DFT results

AlMn$_{3}$MoAs$_{4}$ [#6]
functional: r2SCAN+rVV10
atomic volume: 16.6 Å³ per atom

SnBaTl$_{8}$Te$_{6}$ [#87]
functional: r2SCAN+rVV10
magnetic moment: 0.00 μB per atom

orthorhombic Ge₂MnNiTi₂ [Pmn2₁, #31]
functional: r2SCAN+rVV10
atomic volume: 14.2 Å³ per atom

wurtzite GaN
functional: r2SCAN+rVV10
magnetic moment: 0.00 μB per atom

FeMo3O6 [Iba2]
functional: r2SCAN+U
G: 57 GPa
modulus of elasticity in tension: 154 GPa

CoMn$_{9}$Ge$_{4}$ [#23]
functional: r2SCAN
crystal density: 7.19 g/cc
ΔE vs. competing phases: 34 meV/atom
cohesive energy: 3.69 eV/atom
density of states at the Fermi energy: 0.60 per eV per atom

Ga$_{2}$Ge$_{3}$N$_{4}$ [#1]
functional: r2SCAN
crystal density: 5.50 g/cc
ΔE vs. competing phases: 62 meV/atom

Ba2Ru2ZnSb4 [P2/m]
functional: r2SCAN
formation energy per atom: -0.59 eV/atom

BiPoONF$_{2}$ [#25]
functional: HSE06
calculated band gap E$_{g}$: 1.51 eV

OsFeY [#63]
functional: r2SCAN
atomic volume: 17.4 Å³ per atom

ZrMoO5 [P-1]
functional: r2SCAN+rVV10
calculated minimum direct energy gap: 3.49 eV

Mn2PbAs2 [I4/mmm]
functional: r2SCAN
atomic volume: 21.6 Å³ per atom

Ga$_{6}$PdCr$_{5}$ [#71]
functional: r2SCAN
largest site-resolved magnetic moment: 3.42 Bohr magnetons
μ_0M_s: 0.28 T
magnitude of the spin polarisation of the Fermi-level density of states: 13 %
ferromagnetic stabilization energy relative to the lowest competing magnetic order: -213 meV per magnetic atom

Sr10Ni5O19 [Immm], (001) surface
functional: r2SCAN
E$_{surf}$: 0.63 J m⁻²

NbAlInSe$_{5}$ [#7]
functional: r2SCAN+rVV10
largest site-resolved magnetic moment: 0.51 Bohr magnetons
μ_0M_s: 0.00 T
ferromagnetic stabilization energy relative to the lowest competing magnetic order: -8 meV per magnetic atom

GeNbO [#38]
functional: r2SCAN
crystal density: 6.09 g/cc
ΔE vs. competing phases: 124 meV/atom
cohesive energy: 5.82 eV/atom
density of states at the Fermi energy: 0.26 per eV per atom